Simulation summary

TiV2WN4 in Pmm2, +1.6% biaxial strain in the (001) plane, other dimensions held
functional: GFN1-xTB (tight binding)
energy relative to the unstrained cell: 8.106 meV/atom
mean in-plane stress, positive in tension: 9.211 GPa

Mg4STe3 in P-4m2, +1.5% biaxial strain in the (001) plane
functional: GGA-PBE
energy relative to the unstrained cell: 1.507 meV/atom
mean in-plane stress, positive in tension: 0.514 GPa

S4TaW, two-dimensional structure, +0.75% uniaxial strain in its plane, at right angles to a shortest lattice vector
functional: PET-OMAD-S (machine-learned potential)
energy relative to the unstrained cell: 0.534 meV/atom
uniaxial stress, positive in tension: 0.762 N/m

AlN2Sc in P3m1, -3.6% uniaxial strain along [11-20]
functional: GGA-PBEsol
energy relative to the unstrained cell: 9.366 meV/atom
uniaxial stress, positive in tension: -7.022 GPa

hexagonal close-packed lanthanum, +2.4% uniaxial strain along [11-20]
functional: BLYP
remark: doubtful
energy relative to the unstrained cell: 2.455 meV/atom

zinc-blende cadmium selenide in F-43m, +1% uniaxial strain along [110]
functional: MACE-MPA-0 (machine-learned potential)
energy relative to the unstrained cell: 0.326 meV/atom
uniaxial stress, positive in tension: 0.344 GPa

As2AuK5 in P6_3/mmc, +1.6% biaxial strain in the (10-10) plane, other dimensions held
functional: GGA-PBEsol
energy relative to the unstrained cell: 2.255 meV/atom
mean in-plane stress, positive in tension: 0.685 GPa

Ga3O6Sc in Cm, +2% biaxial strain in the (001) plane
functional: r²SCAN
energy relative to the unstrained cell: 4.265 meV/atom
mean in-plane stress, positive in tension: 3.646 GPa